First-principles data

formula  symmetry  system  functional  vertical distance above the unrelaxed terrace plane [Å]  d_min(F-W) [Å]
W  Im-3m, #229  F atom adsorption on the (110) surface, unreconstructed, with the step along [1-11], on the vicinal (5 4 -1) surface with terraces 11.6 Å wide, one F per 8.2 Å of step, with F in the terrace's middle, bonded to 2 W of the terrace  PBEsol  1.62  2.12